Computed values

formula; symmetry; case; theory; result
AuCu2Sn; Pmmn, no. 59; [001]–[010] shear strain: +3.38%; r2SCAN; "average nearest-neighbor distance 2.690 angstrom; minimum first-shell coordination distance d_min of Sn 2.746 angstrom; largest Sn–ligand distance in the first coordination shell 3.009 angstrom"
Pb2ZrTiO6; P4/mmm, no. 123; at the lattice parameters of Ba2ZrTiO6; PBEsol; "average nearest-neighbor distance 2.179 angstrom; ⟨dNN⟩ (Pb site, 12-fold coordination) 2.891 angstrom"
HfZrSiGeTe8; -; sheet, uniaxially strained by +2% along a shortest lattice vector, transverse dimensions unchanged; PBE; "average nearest-neighbor distance 2.733 angstrom; geometric thickness (center to center of the outermost atoms) 7.359 angstrom; minimum first-shell coordination distance d_min of Te 2.641 angstrom; largest Te–ligand distance in the first coordination shell 3.019 angstrom"
Zn3InAlO6; R3m; +1.5% uniaxial strain along [11-20], other dimensions held; PBE; "average nearest-neighbor distance 1.983 angstrom; minimum first-shell coordination distance d_min of In 2.207 angstrom; largest In–ligand distance in the first coordination shell 2.221 angstrom"
Sr2HfZrO6; I4/m, no. 87; ε_biax = +1.6% in the (001) plane, all other strains zero; PBEsol; "average nearest-neighbor distance 2.190 angstrom; minimum first-shell coordination distance d_min of Zr 2.082 angstrom; largest Zr–ligand distance in the first coordination shell 2.112 angstrom"
ordered Al0.75Ga0.25As; P-43m, no. 215; ε_biax = -2.25% in the (111) plane, all other strains zero; PBEsol; "average nearest-neighbor distance 2.417 angstrom; minimum first-shell coordination distance d_min of Ga 2.418 angstrom; largest Ga–ligand distance in the first coordination shell 2.435 angstrom"
Te2MoO9; Cmmm, no. 65; at the lattice parameters of W2MoO9; PBE; "average nearest-neighbor distance 1.926 angstrom; ⟨dNN⟩ (Te site, 6-fold coordination) 1.943 angstrom"
Ga2TeSe; P-6m2; -2.4% uniaxial strain along [11-20], other dimensions held; PBE+D3(BJ); "average nearest-neighbor distance 2.505 angstrom; minimum first-shell coordination distance d_min of Ga 2.432 angstrom; largest Ga–ligand distance in the first coordination shell 2.633 angstrom"
BN; -; sheet, biaxial strain ε∥ = +0.75%; PBEsol; "average nearest-neighbor distance 1.456 angstrom; geometric thickness (center to center of the outermost atoms) 0.000 angstrom; minimum first-shell coordination distance d_min of B 1.456 angstrom; largest B–ligand distance in the first coordination shell 1.456 angstrom"
Zr3Nb3SnSb; R3, no. 146; [1-100]–[0001] shear strain: +2.25%; PBEsol; "average nearest-neighbor distance 2.758 angstrom; minimum first-shell coordination distance d_min of Sn 2.977 angstrom; largest Sn–ligand distance in the first coordination shell 3.080 angstrom"
CsLiTa2O6; Amm2, no. 38; at the lattice parameters of RbLiTa2O6; PBE; "average nearest-neighbor distance 2.023 angstrom; ⟨dNN⟩ (Cs site, 12-fold coordination) 2.927 angstrom"
TaMoSe3S; -; sheet; PBEsol; "average nearest-neighbor distance 2.473 angstrom; geometric thickness (center to center of the outermost atoms) 3.376 angstrom; length of lattice vector a 3.325 angstrom; length of lattice vector b 5.762 angstrom; ⟨dNN⟩ (Ta site, 6-fold coordination) 2.526 angstrom"
HfSe2; -; sheet; r2SCAN; "average nearest-neighbor distance 2.675 angstrom; geometric thickness (center to center of the outermost atoms) 3.105 angstrom; length of lattice vector a 3.774 angstrom; ⟨dNN⟩ (Se site, 3-fold coordination) 2.675 angstrom"
ordered Hf0.5Zr0.5N; P4/mmm, no. 123; ε_biax = +3% in the (100) plane, all other strains zero; PBEsol; "average nearest-neighbor distance 2.294 angstrom; minimum first-shell coordination distance d_min of N 2.294 angstrom; largest N–ligand distance in the first coordination shell 2.331 angstrom"
Pt3Fe2Ni; Pmm2, no. 25; at the lattice parameters of Mn3Fe2Ni; PBEsol; "average nearest-neighbor distance 2.354 angstrom; ⟨dNN⟩ (Pt site, 12-fold coordination) 2.470 angstrom"
Li2TiO3; C2/c, no. 15; at the lattice parameters of Li2ZrO3; PBE; "average nearest-neighbor distance 2.083 angstrom; ⟨dNN⟩ (Ti site, 6-fold coordination) 2.053 angstrom"
beta-HfMo2O8; -; ε_biax = +2% in the (001) plane, all other strains zero; PBEsol; "average nearest-neighbor distance 1.836 angstrom; minimum first-shell coordination distance d_min of O 1.689 angstrom; largest O–ligand distance in the first coordination shell 2.402 angstrom"
monoclinic WP2; -; [010]–[001] shear strain: +6.75%; PBEsol; "average nearest-neighbor distance 2.369 angstrom; minimum first-shell coordination distance d_min of P 2.186 angstrom; largest P–ligand distance in the first coordination shell 2.812 angstrom"
HfTaC2; Pm, no. 6; [001]–[010] shear strain: +4.5%; r2SCAN; "average nearest-neighbor distance 2.223 angstrom; minimum first-shell coordination distance d_min of Hf 2.244 angstrom; largest Hf–ligand distance in the first coordination shell 2.351 angstrom"
SnSi11; R3, no. 146; ε_biax = +4.5% in the (0001) plane, all other strains zero; LDA; "average nearest-neighbor distance 2.410 angstrom; minimum first-shell coordination distance d_min of Sn 2.566 angstrom; largest Sn–ligand distance in the first coordination shell 2.611 angstrom"
GaSb2P2As; P3m1, no. 156; at the lattice parameters of GaAl2P2As; LDA; "average nearest-neighbor distance 2.526 angstrom; ⟨dNN⟩ (Sb site, 4-fold coordination) 2.598 angstrom"
Pd3Fe; Pm-3m, no. 221; at the lattice parameters of Co3Fe; PBE; "average nearest-neighbor distance 2.512 angstrom; ⟨dNN⟩ (Pd site, 12-fold coordination) 2.512 angstrom"
Co3Pt2Cu3; P4mm, no. 99; [001]–[110] shear strain: +5.4%; PBEsol; "average nearest-neighbor distance 2.482 angstrom; minimum first-shell coordination distance d_min of Co 2.413 angstrom; largest Co–ligand distance in the first coordination shell 2.743 angstrom"
VSeTe; -; sheet, uniaxially strained by +3% along a shortest lattice vector, transverse dimensions unchanged; PBE; "average nearest-neighbor distance 2.584 angstrom; geometric thickness (center to center of the outermost atoms) 3.497 angstrom; minimum first-shell coordination distance d_min of V 2.504 angstrom; largest V–ligand distance in the first coordination shell 2.722 angstrom"
Zr5TiN6; Pmmm, no. 47; ε_biax = -3% in the (001) plane, all other strains zero; r2SCAN; "average nearest-neighbor distance 2.194 angstrom; minimum first-shell coordination distance d_min of Zr 2.202 angstrom; largest Zr–ligand distance in the first coordination shell 2.280 angstrom"
BaSrBi; I4/mmm; +2% biaxial strain in the (001) plane, other dimensions held; PBEsol; "average nearest-neighbor distance 3.451 angstrom; minimum first-shell coordination distance d_min of Bi 3.357 angstrom; largest Bi–ligand distance in the first coordination shell 3.737 angstrom"
Au2AgSn; P-6m2, no. 187; ε_biax = +1.6% in the (0001) plane, all other strains zero; r2SCAN; "average nearest-neighbor distance 2.797 angstrom; minimum first-shell coordination distance d_min of Sn 2.867 angstrom; largest Sn–ligand distance in the first coordination shell 2.867 angstrom"
ordered Hf0.5Ti0.5W2; F-43m, no. 216; [001]–[110] shear strain: +3%; PBE; "average nearest-neighbor distance 2.795 angstrom; minimum first-shell coordination distance d_min of W 2.639 angstrom; largest W–ligand distance in the first coordination shell 2.699 angstrom"
CTe3Se; Cm; on the lattice of CTe3S; rev-vdW-DF2; "average nearest-neighbor distance 2.417 angstrom; ⟨dNN⟩ (Se site, 2-fold coordination) 2.701 angstrom"
gamma-Zn3P2O8; -; [001]–[010] shear strain: +3%; PBEsol; "average nearest-neighbor distance 1.648 angstrom; minimum first-shell coordination distance d_min of P 1.543 angstrom; largest P–ligand distance in the first coordination shell 1.574 angstrom"
Sn2Si3CGe4; Imm2; +2% biaxial strain in the (001) plane, other dimensions held; r2SCAN; "average nearest-neighbor distance 2.394 angstrom; minimum first-shell coordination distance d_min of C 2.166 angstrom; largest C–ligand distance in the first coordination shell 2.341 angstrom"
PtNiSi2; Pm, no. 6; [100]–[010] shear strain: +4.5%; r2SCAN; "average nearest-neighbor distance 2.319 angstrom; minimum first-shell coordination distance d_min of Ni 2.278 angstrom; largest Ni–ligand distance in the first coordination shell 2.878 angstrom"